- Sr3Rh3P (C2/m): r²SCAN number of electrons in occupied 4d states per Rh atom 8.7, occupied Rh 4d band center relative to the Fermi level -2.13 eV, number of electrons in occupied 3p states per P atom 3.8, occupied P 3p band center relative to the Fermi level -4.30 eV
- NpAc₂K₃Se₆ (C2/m): r²SCAN+rVV10 shifted to the HSE06 gap refractive index extrapolated to infinite wavelength 2.17, ion-clamped dielectric constant 4.69, optical constant n at 589 nm 2.29, optical birefringence (λ → ∞) 0.146, Δn(589 nm) 0.217, direct absorption onset at α = 1 μm⁻¹ 2.65 eV
- Au₄MnSc (P4/mmm): r²SCAN E_f -0.6 eV atom⁻¹
- K3Y3SnS8 (R-3m), 119Sn Mössbauer spectrum: r²SCAN+rVV10 Sn isomer shift relative to CaSnO₃ or SnO₂ 1.07 mm/s, nuclear quadrupole splitting of Sn 0.06 mm/s, electric field gradient Vzz at Sn -0.75 ×10²¹ V/m², quadrupole asymmetry parameter for tin 0.00
- Bi₂HgCs₅ (C2/c): r²SCAN+rVV10 number of electrons in occupied 5p states per Cs atom 6.0, band center ε_5p − E_VBM of occupied Cs states -10.60 eV, number of electrons in occupied 5d states per Hg atom 10, band center ε_5d − E_VBM of occupied Hg states -7.45 eV, number of electrons in occupied 6s states per Bi atom 1.9, band center ε_6s − E_VBM of occupied Bi states -10.23 eV
- FeMn₅V₄ (P4/mmm): r²SCAN worst-axis resistivity scaling figure of merit ρ0 × λ 35.6 ×10⁻¹⁶ Ω m², spin polarization of the current 16 %
- ordered BaAg₂Sn₀.₅Ge₁.₅ (P-4m2): r²SCAN Ba 5d partial density of states at the Fermi level per eV per Ba atom 0.45, Ag 4d partial density of states at the Fermi level per eV per Ag atom 0.096, Sn 5s partial density of states at the Fermi level per eV per Sn atom 0.072, Sn 5p partial density of states at the Fermi level per eV per Sn atom 0.48, Ge 4s partial density of states at the Fermi level per eV per Ge atom 0.047, Ge 4p partial density of states at the Fermi level per eV per Ge atom 0.68
- C₁₂H₁₇MnN₃ (P-1): r²SCAN+rVV10 hull distance 163 meV per atom, cohesive energy 4.62 eV atom⁻¹, density ρ 1.48 g/cm³
- SnIrZr (F-43m): r²SCAN reflectance at 450 nm 50 %, reflectance at 550 nm 44 %, reflectance at 633 nm 35 %, reflectance at 650 nm 34 %
- Ni₂CeSrGe₄ (Amm2): r²SCAN number of electrons in occupied 5d states per Ce atom 2.3, occupied Ce 5d band center relative to the Fermi level -2.72 eV, number of electrons in occupied 4f states per Ce atom 1.1, occupied Ce 4f band center relative to the Fermi level -0.41 eV, number of electrons in occupied 3d states per Ni atom 8.9, occupied Ni 3d band center relative to the Fermi level -2.13 eV
- PtMnSbO₆ (Pc), Sb-121 Mossbauer data: r²SCAN δIS (Sb, rel. to InSb) 7.04 mm/s, eQV_zz(Sb) -2.60 mm/s, electric field gradient Vzz at Sb 5.93 ×10²¹ V/m², quadrupole asymmetry parameter for antimony 0.87
- CaRh3C (Pm-3m): r²SCAN reflectance at 450 nm 53 %, reflectance at 550 nm 62 %, reflectance at 633 nm 57 %, reflectance at 650 nm 56 %